First-principles data

Q: What does PET-OMAD-S (machine-learned potential) give for MgCd7Se3Te5 [Cm]?
A: The volume per atom is 32 Å^3/atom.

Task: estimate the HSE06@PBE result for WMoO6 [P21/m] (+2.25% biaxial strain in the (001) plane).
Answer: theoretical bandgap 3.1 eV

Q: What does HSE06@PBE give for zinc-blende indium phosphide (+1.2% shear strain between [110] and [001])?
A: The theoretical E_g^dir is 1.037 eV.
When unstrained InP (zincblende, F-43m) is measured, the band gap is 1.34 eV (300 K, direct).

Q: What does GGA-PBEsol give for Sr2TiSnO6 [Pmm2]?
A: The average electron effective mass is 1.16 m₀.